Relaxed structures from a DFT study of Si3Ge (P-4m2) with Tl on 6.25% of the Ge sites (7.5×10²⁰ cm⁻³); ordered alloy, periodic array of neutral dopants, at the undoped r2SCAN lattice

They can include metastable forms, forms that only their symmetry keeps from distorting, and reference structures, such as a clean host or a free molecule. Many lattices were held, and may come from another functional.

A doped cell (15 Ge, 48 Si and 1 Tl atoms), relaxed in r2SCAN on the undoped crystal's lattice:
64
Lattice="0 0 -10.9852 7.7711 7.7711 5.4926 7.7711 -7.7711 -5.4926" pbc="T T T"
Si 7.771 -5.723 -14.974
Si 5.821 -5.807 -13.689
Si 9.721 -5.807 -13.689
Si 5.809 -3.868 -12.36
Si 9.733 -3.869 -12.36
Ge 3.86 -3.86 -10.983
Ge 7.771 -3.885 -10.982
Ge 7.771 -0.002 -10.98
Si 7.771 -5.834 -9.587
Si 3.871 -1.936 -9.57
Si 7.771 -1.945 -9.576
Si 11.671 -1.936 -9.57
Si 3.871 1.932 -9.57
Si 7.771 1.942 -9.577
Si 11.671 1.932 -9.57
Si 5.824 -1.948 -8.237
Si 9.718 -1.948 -8.237
Si 5.824 1.946 -8.237
Si 9.718 1.945 -8.237
Si 5.836 -3.902 -6.903
Si 9.706 -3.902 -6.903
Si 1.939 -0.002 -6.887
Si 5.828 -0.001 -6.897
Si 9.714 -0.001 -6.897
Si 13.603 -0.002 -6.887
Si 5.836 3.899 -6.903
Si 9.706 3.899 -6.903
Ge 7.771 -3.872 -5.488
Ge 3.888 -0.003 -5.492
Ge 7.771 -0.003 -5.494
Ge 11.654 -0.002 -5.492
Ge 3.911 3.911 -5.491
Ge 7.771 3.865 -5.488
Tl 7.771 7.769 -5.491
Si 3.904 -1.965 -4.114
Si 11.638 -1.965 -4.114
Si 7.771 -1.933 -4.09
Si 7.771 1.927 -4.09
Si 3.904 1.961 -4.115
Si 11.639 1.961 -4.115
Si 7.771 5.719 -3.99
Si 1.967 -1.952 -2.783
Si 13.576 -1.951 -2.783
Si 1.966 1.948 -2.784
Si 13.576 1.949 -2.783
Si 5.829 -1.944 -2.744
Si 9.714 -1.944 -2.745
Si 5.828 1.942 -2.744
Si 9.714 1.941 -2.745
Si 5.821 5.803 -2.705
Si 9.721 5.803 -2.705
Si 2.05 -0.002 -1.498
Si 13.492 -0.001 -1.498
Si 5.841 -0.001 -1.399
Si 9.701 -0.002 -1.399
Si 5.808 3.866 -1.374
Si 9.734 3.866 -1.375
Ge 3.903 -0.002 -0.001
Ge 11.639 -0.002 -0.001
Ge 3.859 3.856 0.003
Ge 7.772 3.882 0.003
Ge 11.683 3.856 0.003
Ge 7.771 7.768 0.002
Si 7.771 5.83 1.399
